{"compound": "monoclinic BClBrI", "space_group": "P21/m, No. 11", "method": "r2SCAN+D3(BJ)", "remark": "without LO-TO splitting", "maximum zone-center phonon frequency (no LO-TO splitting) [cm⁻¹]": 879}
{"compound": "TiSiP2", "space_group": "Pm", "method": "rVV10", "electronic DOS in a window of about ±0.2 eV centered on the Fermi energy [states/eV per atom]": 0.070}
{"compound": "triclinic CdGa2S3Se", "space_group": "P1, No. 1", "method": "r2SCAN", "atomic volume [A^3/atom]": 23.7}
{"compound": "trigonal TaMoCN", "space_group": "P-3m1, No. 164", "method": "rSCAN", "ΔHf [eV atom⁻¹]": -0.53}
{"compound": "D019 WCo3", "system": "-3% biaxial strain parallel to (0001)", "method": "EAM (force field)", "strain energy per atom [meV atom⁻¹]": 31.24, "average in-plane normal stress (+ tensile, − compressive) [GPa]": -14.89}
{"compound": "tetragonal magnesium orthosilicate", "space_group": "I-42d, No. 122", "method": "PBEsol", "lowest ω_opt(Γ) (< 0 if imaginary) [cm⁻¹]": 122.3, "mean clamped-ion dielectric constant": 2.853, "polarization-averaged long-wavelength refractive index": 1.689, "optical anisotropy Δn (ne − no)": -0.015, "observed": "Mg2SiO4 (forsterite): refractive index 1.67 (at 589 nm, single value for birefringent crystal); Mg2SiO4 (forsterite, Pnma): size of the birefringence 0.035 (at 589 nm)"}
{"compound": "tetragonal cadmium diarsenide", "space_group": "I4122, No. 98", "system": "-1.6% [110] uniaxial strain", "method": "M06-HF", "calculated band gap [eV]": 5.34, "observed": "unstrained CdAs2 (I4122): band gap 1.0 eV (approximate value, crystalline)"}
{"compound": "tetragonal Ag2HgGeTe4", "space_group": "I-4, No. 82", "method": "MACE-MPA-0 (machine-learned potential)", "atomic volume [A^3/atom]": 33.7}